DFT results

Compound  Symmetry  System  Functional  Calculated band gap [eV]  experimental value
C15 ZrV2  Fd-3m  -  DFT (PBE)  0.0  band gap = 0 eV (a metal, no gap)
ordered W<sub>0.5</sub>Mo<sub>0.5</sub>O<sub>3</sub>  No. 38  -  revPBE  0.2  -
ordered Mg<sub>0.75</sub>Zn<sub>0.25</sub>Te<sub>0.25</sub>Se<sub>0.75</sub>  No. 74  -  HSEsol  1.2  -
AlN (aluminum nitride)  No. 216  (110) facet, 7.7 Å slab  HSE06@PBE  3.6  bulk AlN (zinc blende, F-43m): band gap = 5.34 eV (indirect)